Simulation summary

Pb2CuS3 [Immm]; HSE12; bulk modulus: 59 GPa
Al4ScLuS8 [C2/m, no. 12], using the LuScIn4S8 cell parameters; DFT (PBEsol); DOS within ~0.4 eV of E_F: 0.397 states/eV per atom
V2Hf4CN [P-3m1, no. 164]; PBEsol+DMFT; calculated bandgap energy: 0.00 eV
Sn3SiGe4 [Amm2, no. 38]; optB88-vdW; DOS within ~0.2 eV of E_F: 0.082 states/eV per atom